- bare Mo(110), recoil ejection of Mo from the surface, kick along the outward normal to the Mo atom, which has 10 Mo-Mo bonds to the surface and is outermost, 0.84 nm² cell at 0 K: r2SCAN+rVV10 on r2SCAN geometries (remark: the same calculation in r2SCAN missed its lab check on differences between elements' cohesive energies) frozen-atom removal energy (to take neutral Mo far away with every atom frozen) 7.75 eV
- substrate-free HfO₂ film with a thickness of 8 cation layers, cut parallel to the (110) plane of the polar Pca21 crystal, polar c axis, coverage of 1 H₂O per 36 Å² on each face: one-shot HSE06 on r2SCAN+rVV10 orbitals and geometries (remark: this method missed its lab check; sensitive to the arrangement of H; the k-mesh can miss a band edge) ionisation energy (from the bulk band edge, mean of both faces) 7.27 eV
- intermediate of the gas-phase ligand exchange Al(N(CH3)2)3 + Al(CH3)3 → Al(N(CH3)2)2(CH3) + Al(N(CH3)2)(CH3)2, on the singlet surface, new bonds made with the old ones still present: ωB97X-D3(BJ) Al-N distance (bond that the reaction forms) 1.94 Å, Al-N Mayer bond order (bond that the reaction forms) 0.62
- ML-MoS₂ with a substitutional O density of 11.5 nm⁻² on S sites, reaction S(surface) + 1/2 O2(g) → O(surface) + 1/2 S2(g), 1.40 nm² supercell: rev-vdW-DF2//r2SCAN+rVV10 (remark: not checked against measurements) mean reaction energy (from zero up to this coverage) -0.29 eV
- diamond cubic Si in Fd-3m, N on Si's site next to Sn on Si's site, in its lowest form at each charge: HSE change in formation energy at a hydrostatic volume change of -1.5% (charge -1, Fermi level at the valence band top) -130 meV, change in formation energy at a hydrostatic volume change of +1.5% (charge -1, Fermi level at the valence band top) 120 meV, change in formation energy at +2% biaxial strain in the (001) plane in the most favourable orientation (charge -1, Fermi level at the valence band top) -29 meV, change in formation energy at -1% strain under uniaxial stress along [110] in the most favourable orientation (charge -1, Fermi level at the valence band top) -191 meV, change in formation energy at +1% strain under uniaxial stress along [110] in the most favourable orientation (charge -1, Fermi level at the valence band top) -69 meV
- rhombohedral BaTiO₃, As_Ba: r2SCAN with HSE06 band edges (remark: a further charge may be stable) highest stable charge 3 e, lowest stable charge 1 e
- otherwise clean GaAs(001)-c(4×4)β, reaction C2H5* → H* + C2H4(g) (β-hydride elimination; the group's β H atom goes to a surface As atom that is bonded to its site) at the two atoms of one dimer (As-C2H5 and bare As), site: central dimer of a block, cell area: 1.28 nm²: rev-vdW-DF2//r2SCAN+rVV10 (remark: not checked against measurements; a higher saddle may lie on the way; a lower path may exist; other bonds change too; the saddle covers only part of the step) reverse barrier (from the adsorbed products) 0.37 eV
- amorphous Ga2O3, Ga atom (bonded to 5 O; 3.42 Å from the defect) at an O vacancy holding one H (charge +1; as H on metal; the missing O was bonded to 3 Ga; nearest metals Ga at 1.7 Å, Ga at 1.9 Å, Ga at 2.1 Å, Ga at 3.3 Å and Ga at 3.4 Å): LAK on r2SCAN geometries (remark: such values missed their lab check; a learned potential made the glass) quadrupole coupling C_Q of ⁷¹Ga -13.1 MHz
- H-passivated 4H-SiC(0001), neutral Al atom on Si's site, 0.98 nm² supercell: rev-vdW-DF2//r2SCAN+rVV10 (remark: r2SCAN+rVV10 missed its lab check) segregation energy from the fifth atomic layer to the top atomic layer (negative if favourable) 0.35 eV, segregation energy from the fifth atomic layer to the third atomic layer (negative if favourable) 0.02 eV, segregation energy from the fifth atomic layer to the top atomic layer, with that site's H gone to the gas as ½ H2 (negative if favourable) -0.51 eV
- amorphous SiO2 of low density, one CO molecule, at one cell's bottleneck, in a ring of 9 Si and 9 O atoms, centred 2.6 Å from the nearest atom of the undisturbed glass, closest contact C to O 2.75 Å, at the transition state: r2SCAN+rVV10 (remark: the glass is a bond-switching model) harmonic wavenumber of the guest with the glass held still (highest mode) 2180 cm-1, harmonic wavenumber of the guest with the glass held still (2nd highest mode) 190 cm-1, harmonic wavenumber of the guest with the glass held still (3rd highest mode) 180 cm-1, harmonic wavenumber of the guest with the glass held still (4th highest mode) 80 cm-1, harmonic wavenumber of the guest with the glass held still (5th highest mode) 40 cm-1
- Cd1 O4 Pd3 in Pm-3n, DFT-r2SCAN optimised crystal structure: r2SCAN + SOC + Boltzmann transport with a constant mean free path (remark: the same calculation in r2SCAN missed its lab check; it has a gap, or nearly one, in some functional, so may be no metal; the mean Hall coefficient's sign depends on the scattering that is assumed) apparent carrier density from the size of the mean Hall coefficient at 295 K 0.354 ×10²² cm⁻³, Hall mobility at 295 K per nm of mean free path 1.38 cm²/(V s)
- bare Ru(0001), reaction C5H14NSi* + H2 → SiMe3(NMe2) + H* at a full inhibitor layer of (dimethylamino)trimethylsilane (bound by SiMe3(NMe2) → SiC5H14N* + ½ H2; 1.9 per nm²), 1.57 nm² cell, gas at 10 Pa: transition-state theory on rev-vdW-DF2//r2SCAN+rVV10 (remark: r2SCAN+rVV10 missed its lab check on layers' densities and losses; a barrierless path may exist; includes a rearrangement of the surface; the adsorbed molecule has a nearly broken bond; the loss may only thin the layer) log10 of the net rate per site in s⁻¹, ignoring competing reactions (150 °C) 1.6, log10 of the net rate per site in s⁻¹, ignoring competing reactions (250 °C) 2.9, log10 of the net rate per site in s⁻¹, ignoring competing reactions (350 °C) 2.9, log10 of the net rate per site in s⁻¹, ignoring competing reactions (450 °C) 3.0
- clean TiN(100) surface, full inhibitor layer of butyl(dimethylamino)dimethylsilane (bound by SiMe2(nBu)(NMe2) → SiC8H20N* + ½ H2), 1.78 nm² supercell, coverage of 1.7 molecules/nm²: rev-vdW-DF2//r2SCAN+rVV10 (remark: r2SCAN+rVV10 missed its lab check on layers' densities and losses; this layer may not form) mean reaction energy per molecule -0.88 eV, reaction energy of putting back the most weakly held molecule -0.72 eV
- HfZrO4 in Pc, W on Hf's site, net spin 0 μB at charge +2 and 1 μB at charge +1: HSE (remark: such energies were too low in their lab check) vertical emission energy if radiative (electron capture at charge +2) 1.59 eV, vertical photoionization energy (electron release from charge +1) 3.52 eV
- gaseous GeH2(NMe2)2, name: bis(dimethylamino)germane: ωB97M-V//ωB97X-D3(BJ) change in the cation's energy on relaxing from the neutral's geometry -0.65 eV
- amorphous gallium zinc oxide with an atomic Ga:Zn ratio of 2:1, Ga atom (bonded to 4 O at 1.81 to 1.93 Å), melt-quench model no. 2, without defects: HSE06 on r2SCAN geometries (remark: such values missed their lab check; a learned potential made the glass) quadrupole coupling C_Q of ⁷¹Ga 23.0 MHz